First-principles data

Calculations on NiCu₃ [Pm-3m, cubic] with r2SCAN yield a net magnetization of 0.00 μB/atom.
With r2SCAN, we obtain for Cu₃VTe₂Se₂ [Cmm2, orthorhombic] a G of 22 GPa and a Young's modulus E of 56 GPa.
Calculations on DyCuOSe [P4/nmm, tetragonal] with DD-r2SCANH (remark: 4f levels left out) yield an E_g^dir − E_g (DD-r2SCANH) of 0.00 eV.
Calculations on the (031) surface plane of YCu₆Al₆ [Immm, orthorhombic] with r2SCAN yield an electron work function of 4.29 eV.
Calculations on Sc₃BO₆ [Cmc2₁, orthorhombic] with HSE06+D3 yield a net magnetization of 0.00 μB/atom.
Calculations on SrV₃O₈ [C2/m, monoclinic] with HSE06 yield a calculated E_gap of 2.42 eV.
Calculations on CuPN2 [I-42d] with HSE06 yield a net magnetization of 0.00 μB/atom.
Calculations on U₂Au₃Ga [C2/c, monoclinic] with r2SCAN yield a V/N of 20.8 A^3/atom.